CoCl2(g) + (CH3)3CNH2(g) → Co((CH3)3CNH)Cl(g) + HCl(g) was studied in collision-limit rate theory on PW6B95-D3(BJ)//ωB97X-D3(BJ) (remark: the same calculation in ωB97M-V missed its lab check on rates; no saddle was found, and the real rate may be far lower; the pair may be trapped as a complex), where its log10 of an upper limit on the rate constant (cm³ molecule⁻¹ s⁻¹) at 100 °C in the high-pressure limit equals -20.4, its log10 of an upper limit on the rate constant (cm³ molecule⁻¹ s⁻¹) at 200 °C in the high-pressure limit equals -18.1, its log10 of an upper limit on the rate constant (cm³ molecule⁻¹ s⁻¹) at 300 °C in the high-pressure limit equals -16.6 and its log10 of an upper limit on the rate constant (cm³ molecule⁻¹ s⁻¹) at 400 °C in the high-pressure limit equals -15.6.
Hf(NH2)F3 + NH3 → Hf(NH2)2F2 + HF (gas-phase protonolysis) was studied in collision-limit rate theory on PBE0-D3(BJ)//ωB97X-D3(BJ) (remark: the same calculation in ωB97M-V missed its lab check on rates; no saddle was found, and the real rate may be far lower), where its log10 of an upper limit on the rate constant (cm³ molecule⁻¹ s⁻¹) at 100 °C in the high-pressure limit equals -24.7, its log10 of an upper limit on the rate constant (cm³ molecule⁻¹ s⁻¹) at 200 °C in the high-pressure limit equals -21.4, its log10 of an upper limit on the rate constant (cm³ molecule⁻¹ s⁻¹) at 300 °C in the high-pressure limit equals -19.2 and its log10 of an upper limit on the rate constant (cm³ molecule⁻¹ s⁻¹) at 400 °C in the high-pressure limit equals -17.7.
Within collision-limit rate theory on r2SCAN-D4//ωB97X-D3(BJ), the gas-phase ligand exchange ZrHF3 + BH3 → ZrH2F2 + BH2F (remark: not checked against measurements; no saddle was found, and the real rate may be far lower; the pair may be trapped as a complex) is found to have a log10 of an upper limit on the rate constant (cm³ molecule⁻¹ s⁻¹) at 100 °C in the high-pressure limit of -20.8, a log10 of an upper limit on the rate constant (cm³ molecule⁻¹ s⁻¹) at 200 °C in the high-pressure limit of -18.2, a log10 of an upper limit on the rate constant (cm³ molecule⁻¹ s⁻¹) at 300 °C in the high-pressure limit of -16.5 and a log10 of an upper limit on the rate constant (cm³ molecule⁻¹ s⁻¹) at 400 °C in the high-pressure limit of -15.3.
the gas-phase protolysis IrCl(CO)3 + (CH3)2NNH2 → Ir(CH3N(CH3)NH)(CO)3 + HCl was studied in collision-limit rate theory on PBE0-D3(BJ)//ωB97X-D3(BJ) (remark: the same calculation in ωB97M-V missed its lab check on rates; no saddle was found, and the real rate may be far lower), where its log10 of an upper limit on the rate constant (cm³ molecule⁻¹ s⁻¹) at 100 °C in the high-pressure limit equals -21.0, its log10 of an upper limit on the rate constant (cm³ molecule⁻¹ s⁻¹) at 200 °C in the high-pressure limit equals -18.9, its log10 of an upper limit on the rate constant (cm³ molecule⁻¹ s⁻¹) at 300 °C in the high-pressure limit equals -17.5 and its log10 of an upper limit on the rate constant (cm³ molecule⁻¹ s⁻¹) at 400 °C in the high-pressure limit equals -16.5.
Within collision theory for hard spheres 5 Å across, RhCl(PF3) + GeH4 → RhH(GeH3)Cl(PF3) (gas phase, oxidative addition) (remark: not checked against measurements; no saddle was found, and the real rate may be far lower; needs a change of spin, so may be far slower; another path, which needs no crossing of spins, may set the rate; may be far slower at low pressure) is found to have an upper limit of log10 of the reaction rate constant in cm³ per molecule per second (S = 0 pathway, 100 °C, P → ∞) of -9.5, an upper limit of log10 of the reaction rate constant in cm³ per molecule per second (S = 0 pathway, 200 °C, P → ∞) of -9.5, an upper limit of log10 of the reaction rate constant in cm³ per molecule per second (S = 0 pathway, 300 °C, P → ∞) of -9.4 and an upper limit of log10 of the reaction rate constant in cm³ per molecule per second (S = 0 pathway, 400 °C, P → ∞) of -9.4.
the gas-phase protolysis RhCl(CO)2 + PH3 → Rh(PH2)(CO)2 + HCl was studied in collision-limit rate theory on ωB97M-V//ωB97X-D3(BJ) (remark: this method missed its lab check on rates; no saddle was found, and the real rate may be far lower; the pair may be trapped as a complex), where its log10 of an upper limit on the rate constant (cm³ molecule⁻¹ s⁻¹) at 100 °C in the high-pressure limit equals -16.0, its log10 of an upper limit on the rate constant (cm³ molecule⁻¹ s⁻¹) at 200 °C in the high-pressure limit equals -14.6, its log10 of an upper limit on the rate constant (cm³ molecule⁻¹ s⁻¹) at 300 °C in the high-pressure limit equals -13.6 and its log10 of an upper limit on the rate constant (cm³ molecule⁻¹ s⁻¹) at 400 °C in the high-pressure limit equals -12.9.
Within collision-limit rate theory on PBE0-D3(BJ)//ωB97X-D3(BJ), the gas-phase protolysis AlCl3 + CH3CH2OH → Al(CH3CH2O)Cl2 + HCl (remark: the same calculation in ωB97M-V missed its lab check on rates; no saddle was found, and the real rate may be far lower; the pair may be trapped as a complex) is found to have a log10 of an upper limit on the rate constant (cm³ molecule⁻¹ s⁻¹) at 100 °C in the high-pressure limit of -12.2, a log10 of an upper limit on the rate constant (cm³ molecule⁻¹ s⁻¹) at 200 °C in the high-pressure limit of -11.8, a log10 of an upper limit on the rate constant (cm³ molecule⁻¹ s⁻¹) at 300 °C in the high-pressure limit of -11.4 and a log10 of an upper limit on the rate constant (cm³ molecule⁻¹ s⁻¹) at 400 °C in the high-pressure limit of -11.2.
the homogeneous gas reaction in which HfH3F and BH3 swap ligands to yield HfH4 and BH2F was studied in collision-limit rate theory on CCSD(T)//ωB97X-D3(BJ) (remark: not checked against measurements; no saddle was found, and the real rate may be far lower; the pair may be trapped as a complex), where its log10 of an upper limit on the rate constant (cm³ molecule⁻¹ s⁻¹) at 100 °C in the high-pressure limit equals -24.7, its log10 of an upper limit on the rate constant (cm³ molecule⁻¹ s⁻¹) at 200 °C in the high-pressure limit equals -21.4, its log10 of an upper limit on the rate constant (cm³ molecule⁻¹ s⁻¹) at 300 °C in the high-pressure limit equals -19.3 and its log10 of an upper limit on the rate constant (cm³ molecule⁻¹ s⁻¹) at 400 °C in the high-pressure limit equals -17.8.
the homogeneous gas reaction in which NbHCl4 and BH3 swap ligands to yield NbH2Cl3 and BH2Cl was studied in collision-limit rate theory on PBE0-D3(BJ)//ωB97X-D3(BJ) (remark: not checked against measurements; no saddle was found, and the real rate may be far lower), where its log10 of an upper limit on the rate constant (cm³ molecule⁻¹ s⁻¹) at 100 °C in the high-pressure limit equals -12.2, its log10 of an upper limit on the rate constant (cm³ molecule⁻¹ s⁻¹) at 200 °C in the high-pressure limit equals -11.2, its log10 of an upper limit on the rate constant (cm³ molecule⁻¹ s⁻¹) at 300 °C in the high-pressure limit equals -10.6 and its log10 of an upper limit on the rate constant (cm³ molecule⁻¹ s⁻¹) at 400 °C in the high-pressure limit equals -10.2.
TiH2I2 + H2 → TiH3I + HI (gas-phase protonolysis) was studied in collision-limit rate theory on PBE0-D3(BJ)//ωB97X-D3(BJ) (remark: the same calculation in ωB97M-V missed its lab check on rates; no saddle was found, and the real rate may be far lower), where its log10 of an upper limit on the rate constant (cm³ molecule⁻¹ s⁻¹) at 100 °C in the high-pressure limit equals -34.5, its log10 of an upper limit on the rate constant (cm³ molecule⁻¹ s⁻¹) at 200 °C in the high-pressure limit equals -28.9, its log10 of an upper limit on the rate constant (cm³ molecule⁻¹ s⁻¹) at 300 °C in the high-pressure limit equals -25.3 and its log10 of an upper limit on the rate constant (cm³ molecule⁻¹ s⁻¹) at 400 °C in the high-pressure limit equals -22.7.
the gas-phase abstraction Nb(CH3O)5 + Cl → Nb(CH3O)4(HCHO) + HCl was studied in collision theory for hard spheres 5 Å across (remark: not checked against measurements; no saddle was found, and the real rate may be far lower), where its log10 of an upper limit on the rate constant (cm³ molecule⁻¹ s⁻¹) at 100 °C in the high-pressure limit equals -9.4, its log10 of an upper limit on the rate constant (cm³ molecule⁻¹ s⁻¹) at 200 °C in the high-pressure limit equals -9.4, its log10 of an upper limit on the rate constant (cm³ molecule⁻¹ s⁻¹) at 300 °C in the high-pressure limit equals -9.3 and its log10 of an upper limit on the rate constant (cm³ molecule⁻¹ s⁻¹) at 400 °C in the high-pressure limit equals -9.3.
the gas-phase ligand exchange MoHCp(CO)3 + Al(CH3)3 → MoH(CH3)(CO)3 + Al(CH3)2Cp was studied in collision-limit rate theory on ωB97M-V//ωB97X-D3(BJ) (remark: not checked against measurements; no saddle was found, and the real rate may be far lower), where its log10 of an upper limit on the rate constant (cm³ molecule⁻¹ s⁻¹) at 100 °C in the high-pressure limit equals -44.0, its log10 of an upper limit on the rate constant (cm³ molecule⁻¹ s⁻¹) at 200 °C in the high-pressure limit equals -36.3, its log10 of an upper limit on the rate constant (cm³ molecule⁻¹ s⁻¹) at 300 °C in the high-pressure limit equals -31.3 and its log10 of an upper limit on the rate constant (cm³ molecule⁻¹ s⁻¹) at 400 °C in the high-pressure limit equals -27.7.
the gas-phase protonolysis Mo(N(CH3)2)4 + HI → Mo(N(CH3)2)3I + HN(CH3)2 was studied in collision theory for hard spheres 5 Å across (remark: not checked against measurements; no saddle was found, and the real rate may be far lower), where its log10 of an upper limit on the rate constant (cm³ molecule⁻¹ s⁻¹) at 100 °C in the high-pressure limit equals -9.6, its log10 of an upper limit on the rate constant (cm³ molecule⁻¹ s⁻¹) at 200 °C in the high-pressure limit equals -9.6, its log10 of an upper limit on the rate constant (cm³ molecule⁻¹ s⁻¹) at 300 °C in the high-pressure limit equals -9.5 and its log10 of an upper limit on the rate constant (cm³ molecule⁻¹ s⁻¹) at 400 °C in the high-pressure limit equals -9.5.
Within collision theory for hard spheres 5 Å across, RhCl(PF3) + PH3 → RhH(PH2)Cl(PF3) (gas phase, oxidative addition) (remark: not checked against measurements; no saddle was found, and the real rate may be far lower; needs a change of spin, so may be far slower; another path, which needs no crossing of spins, may set the rate; may be far slower at low pressure) is found to have an upper limit of log10 of the reaction rate constant in cm³ per molecule per second (S = 0 pathway, 100 °C, P → ∞) of -9.4, an upper limit of log10 of the reaction rate constant in cm³ per molecule per second (S = 0 pathway, 200 °C, P → ∞) of -9.3, an upper limit of log10 of the reaction rate constant in cm³ per molecule per second (S = 0 pathway, 300 °C, P → ∞) of -9.3 and an upper limit of log10 of the reaction rate constant in cm³ per molecule per second (S = 0 pathway, 400 °C, P → ∞) of -9.3.
the homogeneous gas reaction in which TaH2F3 and BH3 swap ligands to yield TaH3F2 and BH2F was studied in collision-limit rate theory on r2SCAN-D4//ωB97X-D3(BJ) (remark: not checked against measurements; no saddle was found, and the real rate may be far lower; the pair may be trapped as a complex), where its log10 of an upper limit on the rate constant (cm³ molecule⁻¹ s⁻¹) at 100 °C in the high-pressure limit equals -12.7, its log10 of an upper limit on the rate constant (cm³ molecule⁻¹ s⁻¹) at 200 °C in the high-pressure limit equals -11.8, its log10 of an upper limit on the rate constant (cm³ molecule⁻¹ s⁻¹) at 300 °C in the high-pressure limit equals -11.2 and its log10 of an upper limit on the rate constant (cm³ molecule⁻¹ s⁻¹) at 400 °C in the high-pressure limit equals -10.8.
Within collision-limit rate theory on ωB97M-V//ωB97X-D3(BJ), the gas-phase protolysis RhCl(CO)2 + HBr → RhBr(CO)2 + HCl (remark: this method missed its lab check on rates; no saddle was found, and the real rate may be far lower) is found to have a log10 of an upper limit on the rate constant (cm³ molecule⁻¹ s⁻¹) at 100 °C in the high-pressure limit of -9.5, a log10 of an upper limit on the rate constant (cm³ molecule⁻¹ s⁻¹) at 200 °C in the high-pressure limit of -9.5, a log10 of an upper limit on the rate constant (cm³ molecule⁻¹ s⁻¹) at 300 °C in the high-pressure limit of -9.5 and a log10 of an upper limit on the rate constant (cm³ molecule⁻¹ s⁻¹) at 400 °C in the high-pressure limit of -9.4.